Simulation summary

formula  space group  system  theory  result
As2Au2CaRb  P-6m2  neutral calcium vacancy, Ca-rich growth conditions  r²SCAN  defect formation energy 3.80 eV
PdW2 (001)  C2/m  -  r²SCAN  work function 4.28 eV